Computed values

r²SCAN+rVV10 predicts that the band of the Ge-Si stretch of SiH bonded to two Cl and Ge (mixed with the motion of the slab's own bonds; one mode per cell) at the reacting site after the step SiH2Cl2(g) → SiHCl2* + H* (at the two atoms of one dimer (bare Si and bare Ge)) on (2×1) reconstruction of clean Si(001) (2.4 nm² supercell) (remark: the product may have lower forms) has a harmonic wavenumber of 360 cm-1 and a harmonic wavenumber with D in place of H of 346 cm-1. harmonic transition-state theory on rev-vdW-DF2 gives N–O bond scission of NO* to N* + O* over the Si termination of CoSi$_{2}$(111) (remark: this method missed its lab check on barriers; the surface itself rearranges) a log10 of the backward rate constant in s⁻¹ (300 °C, per site at unit coverages) of -3.0. r²SCAN on r²SCAN+rVV10 geometries predicts that a surface Si atom (bonded to 4 Ni and Si, and to Cl of the adsorbate; level with the adsorbate-free surface's top heavy atom) beside intact adsorbed WOCl4 on bare Pnma-NiSi(010) (shortest cell edge along b) (adsorbed at an areal density of 0.89/nm²) (remark: the thin slab distorts; the surface is metastable, as it has a lower form; at best metastable, as a reacted form is lower) has a Bader charge of Si (ground state) of 0.72 e and a Bader charge of Si (with the core hole, counting its charge) of -0.07 e. harmonic transition-state theory on RPBE//rev-vdW-DF2 predicts that breakdown of CHNH$_{2}$* into NH$_{2}$* and CH* on an Ir(111) surface carrying a preadsorbed F layer of 9.7 atoms per nm² (1.03 nm² surface supercell) has a log10 of the forward rate constant in s⁻¹ (200 °C) of -0.9, a log10 of the forward rate constant in s⁻¹ (300 °C) of 1.7, a log10 of the forward rate constant in s⁻¹ (400 °C) of 3.5 and a log10 of the backward rate constant in s⁻¹ (300 °C, per site at unit coverages) of 4.4. ωB97M-V//ωB97X-D3(BJ) predicts that the gas-phase dissociation SeH(NHMe)⁺ → SeH + NHMe⁺ (rearranged) (remark: not checked against measurements) has a dissociation energy at 0 K of 0.09 eV. HSE06 on r²SCAN+rVV10 geometries gives layered hexagonal (held flat) ZnO with uncompensated vacancies on 6.25% of the O sites (fully relaxed Zn$_{48}$O$_{45}$ supercell) (remark: not checked against measurements) a highest filled level relative to the wurtzite phase's (aligned at the anions) of 0.59 eV and a lowest empty level relative to the wurtzite phase's (aligned at the anions) of 0.10 eV. r²SCAN+rVV10 predicts that P42/nmc tetragonal ZrO$_{2}$, Gd on 6.25% of cation sites, compensating O vacancies on 1.56% of O sites (lattice-matched to the polar phase's (001) plane under -2% biaxial strain, own minimum-energy orientation, cation disorder from a single Zr$_{30}$Gd$_{2}$O$_{63}$ SQS) has a mean Bader charge of Gd of 2.22 e, a mean Bader charge of Zr of 2.69 e and a mean Bader charge of O of -1.35 e. r²SCAN+rVV10 gives initially bare amorphous Al2O3, after adsorbing 2.7 HCl per nm² (1.11 nm² cell) (remark: a rebuilt layer, which a real surface needn't reach; from a provisional projection; one patch of a glass that a learned potential made) a mean ICOHP of the intact back bonds to O before the modification (surface Al bonded to 1 Cl of the added atoms) of -6.56 eV and a mean ICOHP of the intact back bonds to O after the modification (surface Al bonded to 1 Cl of the added atoms) of -5.25 eV.